Computed values

According to DFT-r2SCAN, La6Sn3N2 in I4/mmm has a K_0 of 56 GPa.
According to r2SCAN+rVV10, BaCrC in P4/nmm has a K_0 of 42 GPa.
At the DFT-r2SCAN level, TaV3Ga2C2 in P3m1 shows a K_0 of 191 GPa.
At the DFT-r2SCAN level, ZrTi2Ni4As4 in Pm shows a K_0 of 149 GPa.
According to DFT-r2SCAN, Y2Ag2In in P4/mbm has a K_0 of 73 GPa.
According to DFT-r2SCAN, Nb2RhPt in P4/mmm has a K_0 of 244 GPa.
According to DFT-r2SCAN, RbAlF4 in Pmmn has a K_0 of 50 GPa.
According to DFT-r2SCAN, La3Ni2Ge4 in C2/m has a K_0 of 86 GPa.
At the DFT-r2SCAN level, Ba3Nb16O23 in Cmmm shows a K_0 of 195 GPa.
At the DFT-r2SCAN level, BaMg3Ga2 in Immm shows a K_0 of 39 GPa.
According to DFT-r2SCAN, Sc3PdAl12 in P4/mmm has a K_0 of 99 GPa.
According to DFT-r2SCAN, AgPd2AuO4 in P2/m has a K_0 of 145 GPa.
According to r2SCAN+rVV10, C4H8ClCuOS in P21/c has a K_0 of 17 GPa.
At the DFT-r2SCAN level, Cu3(PO4)2·H2O in C2/c shows a K_0 of 104 GPa.
According to DFT-r2SCAN, AgAu7 in Fm-3m has a K_0 of 148 GPa.
At the r2SCAN+rVV10 level, SrCaZnSbP in Cmc21 shows a K_0 of 45 GPa.
According to DFT-r2SCAN, TiTaAlN in P-6m2 has a K_0 of 196 GPa.
According to DFT-r2SCAN, Sr3Zn4Ga2 in C2/m has a K_0 of 40 GPa.
At the DFT-r2SCAN level, TiCoCu in Cmcm shows a K_0 of 159 GPa.
According to DFT-r2SCAN, AgCrTaS4 in Imma has a K_0 of 83 GPa.
According to DFT-r2SCAN, Gd2AuAl6Si4 in R-3m has a K_0 of 88 GPa.
According to DFT-r2SCAN, Pd4Au4Bi in I4/mmm has a K_0 of 149 GPa.
At the r2SCAN+rVV10 level, C28H28CuN2O8 in P-1 shows a K_0 of 10 GPa.
According to DFT-r2SCAN, Sr2Zn2P3 in C2/m has a K_0 of 62 GPa.